r2SCAN on r2SCAN+rVV10 geometries run on a-SiO2 (4.1 OH/nm²), Si atom (in a molecule with no bond to the surface; bonded to 4 O) of intact adsorbed Si(OEt)4, surface concentration Γ = 0.69 nm⁻² (remark: one small patch, and a learned potential made the glass; the surface is metastable, as it has a lower form) finished: Bader atomic charge q(Si) in the electronic ground state = 3.19 e, final-state Bader charge of Si, including the core-hole charge = 3.41 e, increase in the adsorbate's Bader electron population with the core hole (an overestimate of the charge transfer) = 0.07
r2SCAN on r2SCAN+rVV10 geometries run on bare Si(100), with buckled dimers (p(2×2)), Si atom (in C3H9Si; bonded to 3 C, and to Si of the surface) of the adsorbed product of the step SiMe3Cl → SiMe3* + Cl*, coverage 0.85 per nm² (remark: the product may have lower forms) finished: Bader atomic charge q(Si) in the electronic ground state = 2.40 e, final-state Bader charge of Si, including the core-hole charge = 0.99 e, increase in the adsorbate's Bader electron population with the core hole (an overestimate of the charge transfer) = 1.06
r2SCAN meta-GGA run on beta-Si3N4, Au_i, charge +1, atom: Si with 4 N at 1.71 to 1.78 Å, 2.7 Å from the defect finished: ground-state q_Bader(Si) = 3.07 e, defect-induced change in the Bader charge on silicon = -0.01 e
r2SCAN meta-GGA run on 4H-SiC, W_i, 4H polytype, charge +2, atom: Si with 3 C at 1.76 to 1.92 Å and 1 W at 2.24 Å, 2.2 Å from the defect finished: ground-state q_Bader(Si) = 2.50 e, defect-induced change in the Bader charge on silicon = -0.23 e
r2SCAN on r2SCAN+rVV10 geometries run on bare NiSi(010), in the setting Pnma, whose b is the shortest axis, Si atom (bonded to 2 H and I, and to Si of the surface) of intact adsorbed SiH2I2, coverage 0.89 per nm² (remark: the thin slab distorts; the surface is metastable, as it has a lower form; partly dissociated, with a bond stretched by over 18%; at best metastable, as a reacted form is lower) finished: Bader atomic charge q(Si) in the electronic ground state = 1.45 e, final-state Bader charge of Si, including the core-hole charge = 0.51 e, increase in the adsorbate's Bader electron population with the core hole (an overestimate of the charge transfer) = 0.96